the gas-phase dissociative ionization e⁻ + BMe3(NHMe2) → BMe3⁺ + HNMe2 + 2 e⁻ was studied in r2SCAN-D4//ωB97X-D3(BJ) (remark: not checked against measurements), where its thermochemical threshold energy at 0 K equals 10.18 eV.

Within r2SCAN+rVV10, the etch step (*O)3SiF + HF(g) → (*O)2SiF2 + *OH (HF breaking the Si-O back bond) on a-SiO2 with F at an areal density of 4.1 × 10¹⁴ cm⁻² (attack on the 1.64 Å bond of the Si with pre-reaction bonds to F (1.56 Å) and O (1.61, 1.62, 1.64 Å), in a cell of 1.45 nm²) (remark: one patch of a glass that a learned potential made; one site of one small amorphous model; the surface is metastable, as it has a lower form; charges from the smooth valence density) is found to have a Bader charge of the reacting O atom at the transition state of -1.56 e, a Bader charge of the reacting Si atom at the transition state of 3.27 e, a Bader charge of the reacting F atom at the transition state of -0.79 e and a Bader charge of the reacting H atom at the transition state of 0.70 e.

Within r2SCAN+rVV10//rev-vdW-DF2, SiBrI2 adsorbed on Si-terminated Mo5Si3(110) (remark: the same calculation in rev-vdW-DF2 missed its lab check) is found to have a formation energy (against HBr(g), SiH4(g), HI(g) and H2(g)) of -3.80 eV.

Within LC-ωPBE-D3(BJ)/SMD//B3LYP-D4 with no outer waters, the aqueous conversion of [Zr(C3H7NO2)(OH)4(H2O)] (distorted octahedral, singlet, ligand bound by 1 carboxyl O, protonated at amine N) to [Zr(C3H6NO2)(OH)3(H2O)2] (capped octahedral, singlet, ligand bound by 1 amine N and 1 carboxyl O) (balanced by liquid water; ligand, in any protonation state: β-alaninate) (remark: not checked against measurements) is found to have a standard Gibbs energy change at 25 °C of 16.4 kJ/mol.

An O vacancy with one H 3.2 Å away (charge 0; as H on metal; the missing O was bonded to 3 In and 1 Ga; the metals nearest to the vacant site are In at 1.9 Å, Zn at 2.1 Å, In at 2.3 Å, Ga at 3.0 Å and Ga at 3.5 Å) in low-density a-InGaZnO4 model with ρ = 5.53 g·cm⁻³ was studied in LAK on r2SCAN geometries (remark: not checked against measurements; a learned potential made the glass; this form is never the stable one in HSE06), where its standard deviation of the whole ESR pattern from In, Ga and H hyperfine splittings equals 398.5 mT, its standard deviation of the whole ESR pattern from In, Ga and H hyperfine splittings (without the nucleus that adds most) equals 52.3 mT and its participation ratio of the spin (as a share of a cell of about 170 atoms) equals 0.047.

the elementary step HCOOH* → HCOO* + H* on the Ru(10-15) surface precovered by 2.4 Me-amd nm⁻² (1.69 nm² cell, Me-amd: N,N'-dimethylacetamidinate) was studied in harmonic transition-state theory on r2SCAN+rVV10//rev-vdW-DF2 (remark: the same calculation in rev-vdW-DF2 missed its lab check on clean surfaces' barriers; any barrier to entering the layer is left out), where its log10 of the reaction probability per collision from the gas (300 °C, if the layer doesn't block it) equals 0.0.

Within r2SCAN+rVV10, initially clean Al(100) after adsorption of 6.3 N atoms per nm² (surface unit cell of 1.27 nm²) (remark: a rebuilt layer, which a real surface needn't reach; from a provisional projection) is found to have a mean ICOHP of the intact back bonds to Al before the modification (surface Al bonded to 1 N of the added atoms) of -1.84 eV and a mean ICOHP of the intact back bonds to Al after the modification (surface Al bonded to 1 N of the added atoms) of -1.59 eV.

Within RPBE on r2SCAN+rVV10 geometries, a short-circuited Mo(110)/wurtzite Al0.67Sc0.33N(0001)/Mo(110) capacitor (8 cation planes thick, ordered alloy with zigzag chains of the rarer cation, bcc Mo strained to fit the film, abrupt single-domain model, with W in place of the metal of the electrode's first plane at its top interface, polarized toward the top interface) (remark: not checked against measurements) is found to have a shift of the top interface's electron barrier from the unmodified interface's of 0.07 eV.

Within r2SCAN+rVV10//rev-vdW-DF2, Ru(cyclo[CCHCHCHCH])* dissociation on Al/Ru-terminated RuAl(110) (yielding Ru* + cyclo[CCHCHCHCH]*) (remark: this method puts whole depositions too far uphill; an adsorbate's ring lies on the surface, and has nearly left its metal; the slab's lower magnetic state isn't used) is found to have a reaction energy (each species adsorbed separately) of 0.90 eV.

Within r2SCAN-D4//ωB97X-D3(BJ), the gas-phase conversion of W(CH3O)2F4 to W(CH3O)3F3 via protonolysis by CH3OH with release of HF (remark: the same calculation in ωB97M-V missed its lab check on activation energies) is found to have an activation enthalpy at 298 K (from separated reactants, singlet path) of 38.2 kJ/mol.

A phosphorus substitutional on carbon adjacent to a vanadium substitutional on silicon in 4H-silicon carbide (4H polytype, charge +1, Cs but nearly C3v symmetry, atom: the defect's P, with 3 Si and 1 V as neighbours) was studied in HSE06 at r2SCAN's lattice, where its single-atom (Einstein) wavenumber (stiffest axis, with all other atoms held) equals 453 cm-1.

A Ba_W center in tungsten trioxide (space group P2_1/c) (best-case growth conditions for incorporation, μ_Ba = -6.87 eV and μ_W = -5.96 eV with the elemental standard states as zero) was studied in r2SCAN with HSE06 band edges (remark: not converged with the cell's size; not checked against measurements), where its formation energy with Fermi level at valence band top (charge 0) equals 7.49 eV, its formation energy with Fermi level at valence band top (charge -1) equals 9.72 eV, its formation energy with Fermi level at valence band top (charge -2) equals 10.95 eV, its formation energy with Fermi level at valence band top (charge -3) equals 13.59 eV, its formation energy with Fermi level at valence band top (charge -4) equals 15.39 eV and its formation energy with Fermi level in mid gap equals 7.49 eV.